Calculated properties

DFT-r2SCAN predicts that neutral Nb on the Ta site (Nb_Ta) (site 2 of 2) in tantalum niobium nitride Ta4NbN5 (P-6m2) (simulation box of 40 atoms) has a mean outward shift of the defect site's first shell of neighbours of 0.010 Å and a largest shift of a host atom of 0.011 Å.
DFT-PBE predicts that a neutral N-site vacancy (V_N) (site 2 of 3) in hafnium zirconium nitride Hf5ZrN6 (P-6m2) (simulation box of 48 atoms) has a mean outward shift of the defect site's first shell of neighbours of 0.029 Å and a largest shift of a host atom of 0.059 Å.